{"formula": "zinc-blende InP", "sg": "F-43m", "case": "Na on In's site, in its lowest form at each charge", "xc": "DFT (r2SCAN)", "relaxation volume for q = -2, E_F at the VBM [Å³]": 6.6, "V_rel (q = -2, E_F = CBM) [Å³]": -20.7, "dΔE_f/dε for (001) in-plane biaxial strain (positive in tension), q = -2, ε_F = 0 at the VBM [meV/%]": -26, "first derivative of the defect formation energy with respect to tensile strain, [110] uniaxial stress, q = -2, Fermi level pinned at the top of the valence band [meV/%]": -13}
{"formula": "freestanding (001)-oriented rutile GeO2 (P42/mnm) film 6 cation layers thick", "case": "uncovered surfaces", "xc": "r2SCAN+rVV10", "remark": "not checked against measurements", "surface energy (mean of both faces) [J m-2]": 2.49, "total energy referenced to the bulk rutile structure (space group P42/mnm) [meV per cation]": 1003.3, "absolute vacuum-level difference between the two surfaces [eV]": 0.00}